First-principles data

aqueous cleavage of the Si-N bond of SiF3-NHSiH3 (a cluster model of silicon nitride) by NH2OH (by its O), associative pathway, 3 additional explicit waters, etchant concentration 1 mol/L by LC-ωPBE-D3(BJ)/SMD//B3LYP-D4 (remark: this method missed its lab check; another path, with a much lower barrier, may be taken instead; ωB97M-V's Si-N barriers are far below those from measured etch rates) → effective activation Gibbs energy at 25 °C (maximum rise above the lowest preceding minimum, reactants included) 39.5 kJ/mol, log10(k<sub>Eyring</sub>/s⁻¹) per bond at 25 °C with 1 mol/L etchant 5.9
monoclinic HfO2 [P21/c], interstitial Cu, charge 0, spin 1/2, about C1 symmetry, nucleus: Hf with 7 O at 2.05 to 2.24 Å, 4.83 Å from the atom with the most spin by r2SCAN on HSE06 geometries (remark: hardly checked against measurements for such a metal; this charge is never the stable one; the orbital term is left out, and may be large; the isotropic part lacks core polarization) → Hf-177 isotropic HFCC 21.0 MHz, axial hyperfine constant b of hafnium-177 with A∥ = a + 2b -0.65 MHz
H at an interstitial site in amorphous In-Ga-Zn oxide (In:Ga:Zn = 1:3:6 at. ratio), S5 (154-atom structural model) by HISS (remark: a learned potential made the glass; not checked against measurements) → depth of the (+1/-1) level below the conduction band edge with each charge state at its most stable site and only the hydride counted at -1 -0.35 eV, E<sub>C</sub> − ε(+1/-1) with each charge state at its lowest-energy site -0.35 eV
N_ad on free-standing ML 2H-MoTe<sub>2</sub> by r2SCAN+rVV10+SOC (remark: the same atoms are lower as another defect; such values missed their lab check) → (2+/1+) double donor level above the valence band -0.49 eV, (2+/1+) double donor level below the conduction band 1.53 eV, defect level ε(+2/+1) with respect to the vacuum level -5.43 eV, (1+/0) donor level above the valence band 0.19 eV, (1+/0) donor level below the conduction band 0.85 eV, defect level ε(+1/0) with respect to the vacuum level -4.76 eV
amorphous WO<sub>3</sub> with an OH density of 4.1 nm⁻², as a model of native W oxide, reaction O-H* + MoOCl4 → O-MoOCl3* + HCl, 1.46 nm² supercell by rev-vdW-DF2//r2SCAN+rVV10 (remark: not checked against measurements; one patch of a glass that a learned potential made) → reaction energy before product desorption, relative to the separated reactants -0.43 eV, net reaction energy with reactants and products at infinite separation -0.29 eV, E<sub>des</sub> of the gaseous product 0.14 eV
BCl adsorbed on Mo(110) precovered with 23.2 B per nm², 1.12 nm² cell by rev-vdW-DF2 → nearest-neighbor distance from adsorbate B to surface B 1.90 Å, closest B(ads)–Mo(surf) contact 2.74 Å, adsorbate B–Cl bond length 1.80 Å
an isolated pair of neutral Co and Nb atoms, lowest electronic state found by scalar-relativistic r2SCAN → E(HOMO) at a distance of 0.6 Å -3.19 eV, E(HOMO) at a distance of 0.7 Å -3.90 eV, E(HOMO) at a distance of 0.8 Å -3.93 eV, E(HOMO) at a distance of 0.9 Å -4.07 eV, E(HOMO) at a distance of 1 Å -4.16 eV, E(HOMO) at a distance of 1.1 Å -3.38 eV
the reaction HCN* → CH* + N* on Cu(111) by r2SCAN+rVV10//rev-vdW-DF2 (remark: not checked against measurements) → reaction energy with each species adsorbed separately 1.46 eV
Cl-atom loss on electron ionization of gaseous MoOCl<sub>3</sub> (products: MoOCl<sub>2</sub>⁺ + Cl + 2 e⁻) by CCSD(T)//ωB97X-D3(BJ) (remark: not checked against measurements; some of this molecule's thresholds have a large triples correction) → thermochemical threshold E<sub>th</sub>(0 K) 12.48 eV
diffusion of the Al self-interstitial in bulk CsCl-type IrAl by r2SCAN (remark: not checked against measurements) → activation barrier for migration 0.58 eV
amorphous indium gallium zinc oxide with an atomic ratio of In:Ga:Zn = 2:2:1, In atom (bonded to 6 O; 3.35 Å from the defect) at interstitial H (charge -1; as H on metal; nearest metals In at 1.9 Å, In at 2.0 Å, Ga at 2.8 Å, Ga at 3.0 Å and In at 3.3 Å) by HSE06 on r2SCAN geometries (remark: such values missed their lab check, which had only other elements; a learned potential made the glass; usually not the lowest form at this charge) → nuclear quadrupole interaction constant C_Q(¹¹⁵In) 124 MHz
isolated neutral Ca–Sc diatomic system, lowest-lying state found, measured from the free-atom dissociation limit by scalar-relativistic r2SCAN (remark: not checked against measurements) → interaction energy at a separation of 0.5 Å 894.4 eV, interaction energy at a separation of 0.6 Å 536.1 eV, interaction energy at a separation of 0.7 Å 327.5 eV, interaction energy at a separation of 0.8 Å 197.8 eV, interaction energy at a separation of 0.9 Å 125.2 eV, interaction energy at a separation of 1 Å 84.53 eV